According to HSE06 on r²SCAN+rVV10 geometries, polar orthorhombic (Pca21) HfO2 with Al on 6.25% of the cation sites and Ta on 6.25% of the cation sites (clamped to the polar phase's (001) plane at -2% biaxial strain, in its own lowest orientation, one quasi-random Hf28Al2Ta2O64 cell) (remark: not checked against measurements) has a HOMO offset relative to the polar Pca2_1 film, with levels aligned at the anions of -0.05 eV and a CBO with respect to the polar Pca21 film, aligned at the anions of -0.02 eV.
According to HSE06 on r²SCAN+rVV10 geometries, vacancy-compensated N-doped HfO₂ in the antipolar Pbca phase (anion sites 3.12% N, O sites 1.56% vacant) (Hf₃₂O₆₁N₂ cell, energetically most favorable orientation of this phase when held to the polar phase's (001) plane at -2% equibiaxial strain) (remark: not checked against measurements) has a HOMO offset relative to the polar Pca2_1 film, with levels aligned at the anions of 0.08 eV and a CBO with respect to the polar Pca21 film, aligned at the anions of -0.06 eV.
At the HSE06 on r²SCAN+rVV10 geometries level, antipolar o-HfO₂ (Pbca) with uncompensated V_O on 1.56% of O sites (Hf₃₂O₆₃ cell, energetically most favorable orientation of this phase when held to the polar phase's (001) plane at 0% equibiaxial strain) (remark: not checked against measurements) shows a HOMO offset relative to the polar Pca2_1 film, with levels aligned at the anions of -0.02 eV and a CBO with respect to the polar Pca21 film, aligned at the anions of 0.00 eV.
At the HSE06 on r²SCAN+rVV10 geometries level, t-ZrO₂:Er (P42/nmc) with 6.25% Er on the cation sublattice and 1.56% charge-compensating V_O on the O sublattice (epitaxial constraint: polar phase (111), biaxial strain 0%, orientation of lowest energy for this phase, 1 SQS, Zr₃₀Er₂O₆₃) (remark: not checked against measurements; 4f levels left out) shows a HOMO offset relative to the polar Pca2_1 film, with levels aligned at the anions of -0.14 eV and a CBO with respect to the polar Pca21 film, aligned at the anions of 0.68 eV.
According to HSE06 on r²SCAN+rVV10 geometries, antipolar Pbca-ZrO₂ with 12.5% of the host cations replaced by scandium and 3.12% of the oxygen sites left vacant to compensate (epitaxial constraint: polar phase (001), biaxial strain +2%, orientation of lowest energy for this phase, 1 SQS, Zr₂₈Sc₄O₆₂) (remark: not checked against measurements; the polar phase is strongly distorted) has a HOMO offset relative to the polar Pca2_1 film, with levels aligned at the anions of -0.08 eV and a CBO with respect to the polar Pca21 film, aligned at the anions of -0.04 eV.
According to HSE06 on r²SCAN+rVV10 geometries, monoclinic (P21/c) ZrO2 with Ba on 6.25% of the cation sites and compensating vacancies on 3.12% of the O sites (clamped to the polar phase's (001) plane at -2% biaxial strain, in its own lowest orientation, one quasi-random Zr30Ba2O62 cell) (remark: not checked against measurements) has a HOMO offset relative to the polar Pca2_1 film, with levels aligned at the anions of -0.13 eV and a CBO with respect to the polar Pca21 film, aligned at the anions of -0.05 eV.
At the HSE06 on r²SCAN+rVV10 geometries level, t-Hf₀.₅Zr₀.₅O₂:Sr (P42/nmc) with 6.25% Sr on the cation sublattice and 3.12% charge-compensating V_O on the O sublattice (epitaxial constraint: polar phase (111), biaxial strain +2%, orientation of lowest energy for this phase, 1 SQS, Hf₁₅Zr₁₅Sr₂O₆₂) (remark: not checked against measurements; the tetragonal cell is distorted, and is tetragonal only on average) shows a HOMO offset relative to the polar Pca2_1 film, with levels aligned at the anions of 0.03 eV and a CBO with respect to the polar Pca21 film, aligned at the anions of 0.30 eV.
At the HSE06 on r²SCAN+rVV10 geometries level, Ti-doped monoclinic HfO₂ (P21/c) with 6.25% of cation sites substituted (epitaxial constraint: polar phase (001), biaxial strain +1%, orientation of lowest energy for this phase, 1 SQS, Hf₃₀Ti₂O₆₄) (remark: not checked against measurements) shows a HOMO offset relative to the polar Pca2_1 film, with levels aligned at the anions of -0.03 eV and a CBO with respect to the polar Pca21 film, aligned at the anions of -0.01 eV.
At the HSE06 on r²SCAN+rVV10 geometries level, t-ZrO₂ (space group P42/nmc) with uncompensated vacancies on 1.56% of the O sublattice (Zr₃₂O₆₃ cell, energetically most favorable orientation of this phase when held to the polar phase's (111) plane at -2% equibiaxial strain) (remark: not checked against measurements) shows a HOMO offset relative to the polar Pca2_1 film, with levels aligned at the anions of 0.39 eV and a CBO with respect to the polar Pca21 film, aligned at the anions of 0.18 eV.
According to HSE06 on r²SCAN+rVV10 geometries, antipolar Pbca-HfO₂ with 6.25% of the host cations replaced by strontium and 3.12% of the oxygen sites left vacant to compensate (epitaxial constraint: polar phase (001), biaxial strain 0%, orientation of lowest energy for this phase, 1 SQS, Hf₃₀Sr₂O₆₂) (remark: not checked against measurements) has a HOMO offset relative to the polar Pca2_1 film, with levels aligned at the anions of -0.09 eV and a CBO with respect to the polar Pca21 film, aligned at the anions of 0.50 eV.
At the HSE06 on r²SCAN+rVV10 geometries level, Ca-doped m-Hf₀.₅Zr₀.₅O₂ (P21/c), 6.25 cat% Ca, with 3.12% compensating O vacancies (epitaxial constraint: polar phase (001), biaxial strain 0%, orientation of lowest energy for this phase, 1 SQS, Hf₁₅Zr₁₅Ca₂O₆₂) (remark: not checked against measurements) shows a HOMO offset relative to the polar Pca2_1 film, with levels aligned at the anions of -0.07 eV and a CBO with respect to the polar Pca21 film, aligned at the anions of 0.17 eV.
At the HSE06 on r²SCAN+rVV10 geometries level, Al-doped m-Hf₀.₅Zr₀.₅O₂ (P21/c), 12.5 cat% Al, with 3.12% compensating O vacancies (epitaxial constraint: polar phase (001), biaxial strain 0%, orientation of lowest energy for this phase, 1 SQS, Hf₁₄Zr₁₄Al₄O₆₂) (remark: not checked against measurements; a more distorted form of the stress-free polar phase is lower) shows a HOMO offset relative to the polar Pca2_1 film, with levels aligned at the anions of 0.04 eV and a CBO with respect to the polar Pca21 film, aligned at the anions of 0.51 eV.
According to HSE06 on r²SCAN+rVV10 geometries, polar orthorhombic (Pca21) ZrO2 with Ti on 12.5% of the cation sites (clamped to the polar phase's (111) plane at +2% biaxial strain, in its own lowest orientation, one quasi-random Zr28Ti4O64 cell) (remark: not checked against measurements; the polar phase is strongly distorted; the best-oriented polar phase is strongly distorted) has a HOMO offset relative to the polar Pca2_1 film, with levels aligned at the anions of 0.00 eV and a CBO with respect to the polar Pca21 film, aligned at the anions of 0.00 eV.
According to HSE06 on r²SCAN+rVV10 geometries, t-Hf₀.₅Zr₀.₅O₂:Mg (P42/nmc) with 6.25% Mg on the cation sublattice and 3.12% charge-compensating V_O on the O sublattice (epitaxial constraint: polar phase (001), biaxial strain -2%, orientation of lowest energy for this phase, 1 SQS, Hf₁₅Zr₁₅Mg₂O₆₂) (remark: not checked against measurements) has a HOMO offset relative to the polar Pca2_1 film, with levels aligned at the anions of -0.10 eV and a CBO with respect to the polar Pca21 film, aligned at the anions of 0.18 eV.
According to HSE06 on r²SCAN+rVV10 geometries, t-ZrO₂:Nd (P42/nmc) with 6.25% Nd on the cation sublattice and 1.56% charge-compensating V_O on the O sublattice (epitaxial constraint: polar phase (001), biaxial strain +2%, orientation of lowest energy for this phase, 1 SQS, Zr₃₀Nd₂O₆₃) (remark: not checked against measurements; the tetragonal cell is distorted, and is tetragonal only on average; 4f levels left out) has a HOMO offset relative to the polar Pca2_1 film, with levels aligned at the anions of -0.01 eV and a CBO with respect to the polar Pca21 film, aligned at the anions of 0.57 eV.
According to HSE06 on r²SCAN+rVV10 geometries, antipolar Pbca-ZrO₂ with 6.25% of the host cations replaced by lutetium and 1.56% of the oxygen sites left vacant to compensate (epitaxial constraint: polar phase (111), biaxial strain +2%, orientation of lowest energy for this phase, 1 SQS, Zr₃₀Lu₂O₆₃) (remark: not checked against measurements) has a HOMO offset relative to the polar Pca2_1 film, with levels aligned at the anions of -0.07 eV and a CBO with respect to the polar Pca21 film, aligned at the anions of 0.07 eV.
At the HSE06 on r²SCAN+rVV10 geometries level, Zn-doped m-Hf₀.₅Zr₀.₅O₂ (P21/c), 3.12 cat% Zn, with 1.56% compensating O vacancies (epitaxial constraint: polar phase (001), biaxial strain 0%, orientation of lowest energy for this phase, 1 SQS, Zr₁₆Hf₁₅ZnO₆₃) (remark: not checked against measurements) shows a HOMO offset relative to the polar Pca2_1 film, with levels aligned at the anions of -0.12 eV and a CBO with respect to the polar Pca21 film, aligned at the anions of 0.15 eV.